Calculated properties

With rVV10, we obtain for ZnHg2Te3 [I212121, No. 24] (remark: doubtful: it includes the strain energy of another functional's geometry) a ΔE_mix vs. P6422 ZnTe and P6422 HgTe of 8.564 meV/atom.
Calculations on Zn2HgTe3 [I212121] with r2SCAN meta-GGA yield a ΔE_mix vs. P6422 ZnTe and P6422 HgTe of 11.12 meV/atom.